LaFAt2 (R3m, rhombohedral) by HSE06+D3(BJ) => computed largest gap near EF 3.028 eV, computed gap between the highest occupied and lowest unoccupied levels 3.028 eV
Sc4GaAlN2 (P-6m2), (11-20) surface, 6.4 Å film by r2SCAN+SOC (remark: doubtful: it includes the strain energy of another functional's geometry) => surface formation energy 1.5 J/m²
Ca3Ga2Ge2 (Immm), (010) surface, 11.1 Å film by HSEsol => vacuum work function 3.6 eV
In9Ga2Sn (Pmmm, orthorhombic) by SCAN+rVV10 => electronic DOS in a window of about ±0.4 eV centered on the Fermi energy 0.426 states/eV per atom
V4Cr2Mn3(0001) surface (P-3m1, trigonal), 14.9 Å film by GGA-PBEsol => vacuum work function 4.4 eV
La2PoH4 (R-3m, rhombohedral) by HSEsol => computed largest gap near EF 2.056 eV, computed gap between the highest occupied and lowest unoccupied levels 2.056 eV
ScGe (P21/m) by GGA-PBEsol => mean atomic volume 19 Å³/atom
Ca3Hf2SnN6 (C2/m) by r²SCAN => conduction-band effective mass 0.40 m₀
La3AuAl3Si2 (P-62m, hexagonal) by HSE (remark: doubtful: it includes the strain energy of another functional's geometry) => ΔHf -0.7 eV/atom
Sn6Se4S (C2, monoclinic) by GGA-PBEsol (remark: doubtful: the cell and its end members may not have kept one structure) => excess enthalpy over a mechanical mixture of C2/m Sn6S5 and C2/m Sn6Se5 -0.251 meV atom⁻¹
Ta2MoZn (P4/mmm, tetragonal), Ta(Zn)^{0}, 32-atom cell by r²SCAN => electronic DOS in a window of about ±0.4 eV centered on the Fermi energy 0.525 states/eV per atom
Mg2Pt4Pd2B(101) surface (I4/mmm, tetragonal), 18.6 Å film by v2-sregTM => electronic DOS in a window of about ±0.2 eV centered on the Fermi energy 0.491 states/eV per atom